First-principles data

Task: estimate the a collision-limit estimate on ωB97M(2)//PBE0-D3(BJ) result for the gas-phase reaction AlMe2(NSi2H6) → AlMe2 + NSi2H6 (NSi2H6: disilylamido) (remark: not checked against measurements).
Answer: log10 of an upper bound on the high-pressure rate constant in s⁻¹ (200 °C) -34.7, log10 of an upper bound on the high-pressure rate constant in s⁻¹ (300 °C) -25.3 and log10 of an upper bound on the high-pressure rate constant in s⁻¹ (400 °C) -18.6

Task: estimate the a collision-limit estimate on ωB97M-V//PBE0-D3(BJ) result for the gas-phase reaction [Mg(Me-amd)2]2 → 2 Mg(Me-amd)2 (Me-amd: N,N'-dimethylacetamidinato) (remark: not checked against measurements).
Answer: log10 of an upper bound on the high-pressure rate constant in s⁻¹ (200 °C) 5.8, log10 of an upper bound on the high-pressure rate constant in s⁻¹ (300 °C) 8.4 and log10 of an upper bound on the high-pressure rate constant in s⁻¹ (400 °C) 10.2